Task: estimate the PBEsol result for BaSrLaTaO6 (space group Cm) ([001] axis strained uniaxially by -1.5%).
Answer: V/N 15.3 Å³ per atom

Q: What does PBEsol give for CdPb5S2Se4 (space group P1) (remark: doubtful)?
A: The directionally averaged hole effective mass (harmonic mean) is 0.204 m_e.

Q: What does PBEsol give for Ti2Bi (space group I4/mmm) (at 2 GPa)?
A: The D(E) averaged from about 0.2 eV below to about 0.2 eV above E_F is 1.238 states/eV per atom.

Q: What does PBEsol give for Ta2FeCu (space group P4/mmm) (remark: without LO-TO splitting)?
A: The ω_max(Γ) is 190 cm^-1.

Q: What does r2SCAN give for Fe3Ir3Co8 (space group Cmmm) ([010] axis strained uniaxially by +1.5%) (remark: doubtful)?
A: The strain energy E_s is 1.245 meV/atom and the σ (uniaxial, tension positive) is 2.294 GPa.

Task: estimate the PET-MAD-S 1.6 (machine-learned potential) result for ScPd6Sn2 (space group P-62m).
Answer: frequency of the lowest Γ-point optical mode (negative values denote imaginary frequencies) 49.79 cm^-1

Q: What does rev-vdW-DF2 give for Zr4MoIr3 (space group I4/mmm)?
A: The D(E) averaged from about 0.2 eV below to about 0.2 eV above E_F is 0.458 states/eV per atom.

Q: What does r2SCAN give for ordered In0.75Ga0.25As (space group I4/mmm)?
A: The D(E) averaged from about 0.2 eV below to about 0.2 eV above E_F is 0.536 states/eV per atom.